Calculated properties

formula; case; functional; remark; result
Ru (0001), bare; "reaction Ru(EtCp)2 → C14H17Ru* + H* (by C-H scission; Ru(EtCp)2 = bis(ethylcyclopentadienyl)ruthenium) at a full inhibitor layer of (tert-butyl)(dimethylamino)dimethylsilane (bound by SiMe2(tBu)(NMe2) → SiC8H20N* + ½ H2; 1.9 per nm²), less one molecule per cell,, 1.57 nm² supercell, gas pressure 10 Pa"; transition-state theory on rev-vdW-DF2//r2SCAN+rVV10; "not checked against measurements; an unconfirmed saddle; the inhibitors move aside, over an unknown barrier; with estimated vibrations"; "E_a(from adsorbed state, 250 °C) in the Arrhenius rate law 0.37 eV; log10 of the surface reaction rate constant relative to the adsorbed state, k in s⁻¹, T = 250 °C 9.5; log10(k_−1/s⁻¹) for the reverse step at 250 °C 6.7; log10 of the reactive uptake coefficient at 250 °C 0.0"
amorphous Si3N4 with 4.3 NH2 and 4.3 NH per nm²; "reaction [C8H17O3P]H* + Ru(EtCp)2 → [C8H17O3P]Ru(EtCp)* + EtCpH (Ru(EtCp)2 = bis(ethylcyclopentadienyl)ruthenium) at a full inhibitor layer of octylphosphonic acid (bound by OctPO3H2 + NH2* → PC8H18O3* + NH3; 4.3 per nm²), 1.16 nm² cell, gas at 10 Pa"; transition-state theory on HSE06-D3(BJ)//r2SCAN+rVV10; "not checked against measurements; from a constrained structure, not a true saddle; its edge-sharing tetrahedra may be unusually reactive; one patch of a glass that a learned potential made; the slab has a lower form; with estimated vibrations"; "E_a(from adsorbed state, 250 °C) in the Arrhenius rate law 7.95 eV; log10 of the surface reaction rate constant relative to the adsorbed state, k in s⁻¹, T = 250 °C -63.6; log10 of the reactive uptake coefficient at 250 °C -77.1"
a-HfO2 slab with 6.7 surface OH per nm²; "reaction C4H11O3Si* + H2O → Si(nBu)(OH)3 + OH* at a full inhibitor layer of butyltrihydroxysilane (bound by Si(nBu)(OH)3 + OH* → SiC4H11O3* + H2O; 4.2 per nm²), 1.19 nm² supercell, gas pressure 10 Pa"; transition-state theory on ωB97M-V//r2SCAN+rVV10; "r2SCAN+rVV10 missed its lab check on layers' densities and losses; a higher saddle may lie on the way; a lower path may exist; one patch of a glass that a learned potential made; the reference surface relaxed to a lower form"; "E_a(from adsorbed state, 250 °C) in the Arrhenius rate law 1.06 eV; log10 of the surface reaction rate constant relative to the adsorbed state, k in s⁻¹, T = 250 °C 2.1; log10(k_−1/s⁻¹) for the reverse step at 250 °C 8.9; log10 of the reactive uptake coefficient at 250 °C -8.6"
hydroxylated rutile SnO2(110), with 4.7 terminal OH and 4.7 bridging OH per nm²; "reaction O-H* + HfCl4 → O-HfCl3* + HCl at a full inhibitor layer of (dimethylamino)trimethylsilane (bound by SiMe3(NMe2) + H* → SiC3H9* + C2H7N; 2.3 per nm²), less one molecule per cell,, 1.29 nm² supercell, gas pressure 10 Pa"; transition-state theory on optB88-vdW//r2SCAN+rVV10; "not checked against measurements; an unconfirmed saddle; sensitive to the slab's thickness; with estimated vibrations"; "E_a(from adsorbed state, 250 °C) in the Arrhenius rate law 0.79 eV; log10 of the surface reaction rate constant relative to the adsorbed state, k in s⁻¹, T = 250 °C 5.5; log10(k_−1/s⁻¹) for the reverse step at 250 °C 10.4; log10 of the reactive uptake coefficient at 250 °C 0.0"
a-SiO2 slab with 4.1 surface OH per nm²; "reaction O-H* + Ru(acac)2(CO)2 → O-Ru(acac)(CO)2* + Hacac (Ru(acac)2(CO)2 = bis(acetylacetonato)dicarbonylruthenium) at a full inhibitor layer of (dimethylamino)trimethylsilane (bound by SiMe3(NMe2) + H* → SiC3H9* + C2H7N; 2.8 per nm²), less one molecule per cell,, 1.45 nm² supercell, gas pressure 10 Pa"; transition-state theory on optB88-vdW//r2SCAN+rVV10; "not checked against measurements; crowded by its periodic images; from a constrained structure, not a true saddle; one patch of a glass that a learned potential made; the slab has a lower form; the top may be a constrained point on the way into the layer; with estimated vibrations"; "E_a(from adsorbed state, 250 °C) in the Arrhenius rate law 0.90 eV; log10 of the surface reaction rate constant relative to the adsorbed state, k in s⁻¹, T = 250 °C 2.4"
hydroxylated monoclinic ZrO2(-111), with 4.5 bridging OH per nm²; reaction O-H* + MoO2(acac)2 → O-MoO2(acac)* + Hacac (MoO2(acac)2 = bis(acetylacetonato)dioxomolybdenum), 1.33 nm² cell, gas at 10 Pa; transition-state theory on ωB97M-V//r2SCAN+rVV10; "r2SCAN+rVV10 missed its lab check on sticking probabilities; includes a rearrangement of the surface; with estimated vibrations"; "E_a(from adsorbed state, 250 °C) in the Arrhenius rate law 0.95 eV; log10 of the surface reaction rate constant relative to the adsorbed state, k in s⁻¹, T = 250 °C 5.2"
a-Al2O3 slab with 7.2 surface OH per nm²; "reaction O-H* + MoCl5 → O-MoCl4* + HCl at a full inhibitor layer of benzoic acid (bound by PhCOOH + OH* → C7H5O2* + H2O; 4.5 per nm²), less one molecule per cell,, 1.11 nm² supercell, gas pressure 10 Pa"; transition-state theory on HSE06-D3(BJ)//r2SCAN+rVV10; "not checked against measurements; an unconfirmed saddle; one patch of a glass that a learned potential made; other bonds change too; the slab has a lower form; with estimated vibrations"; "E_a(from adsorbed state, 400 °C) in the Arrhenius rate law 0.67 eV; log10 of the surface reaction rate constant relative to the adsorbed state, k in s⁻¹, T = 400 °C 6.3; log10(k_−1/s⁻¹) for the reverse step at 400 °C 5.6; log10 of the reactive uptake coefficient at 400 °C -4.7"
W (110), bare; "reaction Y(MeCp)3 → C18H20Y* + H* (by C-H scission; Y(MeCp)3 = tris(methylcyclopentadienyl)yttrium) at a full inhibitor layer of (dimethylamino)trimethylsilane (bound by SiMe3(NMe2) → SiC5H14N* + ½ H2; 2.0 per nm²), 1.48 nm² supercell, gas pressure 10 Pa"; transition-state theory on r2SCAN+rVV10; "not checked against measurements; the inhibitors move aside, over an unknown barrier; with estimated vibrations"; "E_a(from adsorbed state, 250 °C) in the Arrhenius rate law 1.26 eV; log10 of the forward prefactor in s⁻¹ at 250 °C, with the adsorbed state as the initial state 13.1; log10 of the surface reaction rate constant relative to the adsorbed state, k in s⁻¹, T = 250 °C 1.0; log10(k_−1/s⁻¹) for the reverse step at 250 °C 5.6; log10 of the reactive uptake coefficient at 250 °C -9.7"
clean (100)-oriented TiN surface; "reaction [C4H4N]* + Mo(CO)6 → [C4H4N]Mo(CO)5* + CO at a full inhibitor layer of pyrrole (bound by pyrrole → C4H4N* + ½ H2; 3.9 per nm²), 1.78 nm² supercell, gas pressure 10 Pa"; transition-state theory on rev-vdW-DF2//r2SCAN+rVV10; "not checked against measurements; an unconfirmed saddle; with estimated vibrations"; "E_a(from adsorbed state, 250 °C) in the Arrhenius rate law 1.27 eV; log10 of the surface reaction rate constant relative to the adsorbed state, k in s⁻¹, T = 250 °C 0.9; log10 of the reactive uptake coefficient at 250 °C -14.8"
bare cubic TaN(100), distorted; "reaction [C2H3O2]* + HfCl4 → Cl* + [C2H3O2]HfCl3* at a full inhibitor layer of acetic acid (bound by AcOH → C2H3O2* + ½ H2; 5.2 per nm²), 1.54 nm² supercell, gas pressure 10 Pa"; transition-state theory on r2SCAN+rVV10; "not checked against measurements; its electronic state is in doubt; the ideal slab's distortion is peculiar to this cell; with estimated vibrations"; "E_a(from adsorbed state, 250 °C) in the Arrhenius rate law 0.87 eV; log10 of the forward prefactor in s⁻¹ at 250 °C, with the adsorbed state as the initial state 11.6; log10 of the surface reaction rate constant relative to the adsorbed state, k in s⁻¹, T = 250 °C 3.2; log10 of the site-normalised forward rate (s⁻¹) at 250 °C, reverse step neglected -6.8"
bare Cu(111); "reaction Ru(chd)(CO)3 → Ru(CO)3* + chd* (Ru(chd)(CO)3 = tricarbonyl(1,3-cyclohexadiene)ruthenium) at a full inhibitor layer of butanethiol (bound by BuSH → C4H9S* + ½ H2; 6.1 per nm²), 1.48 nm² cell, gas at 10 Pa"; transition-state theory on r2SCAN+rVV10; "not checked against measurements; a surface atom is drawn up, over an unknown barrier; from a constrained structure, not a true saddle; its electronic state is in doubt; the top may be a constrained point on the way into the layer; with estimated vibrations"; "E_a(from adsorbed state, 250 °C) in the Arrhenius rate law 3.84 eV; log10 of the forward prefactor in s⁻¹ at 250 °C, with the adsorbed state as the initial state 12.5; log10 of the surface reaction rate constant relative to the adsorbed state, k in s⁻¹, T = 250 °C -24.5; log10 of the reactive uptake coefficient at 250 °C -40.1"
model Ru native oxide: disordered RuO2 overlayer on Ru(0001), 3.8 OH per nm²; "reaction C2H3O2* + H2 → AcOH + H* at a full inhibitor layer of acetic acid (bound by AcOH + OH* → C2H3O2* + H2O; 3.8 per nm²), 1.57 nm² supercell, gas pressure 10 Pa"; transition-state theory on r2SCAN+rVV10; "this method missed its lab check on layers' densities and losses; one patch of a glass that a learned potential made"; "E_a(from adsorbed state, 250 °C) in the Arrhenius rate law 0.70 eV; log10 of the forward prefactor in s⁻¹ at 250 °C, with the adsorbed state as the initial state 12.3; log10 of the surface reaction rate constant relative to the adsorbed state, k in s⁻¹, T = 250 °C 5.6; E_a for desorption of the gaseous product (Arrhenius, 250 °C) 0.65 eV; log10(ν_des / s⁻¹) of the gaseous product at 250 °C 18.5; log10(k_des/s⁻¹) of the gaseous product at 250 °C 12.2"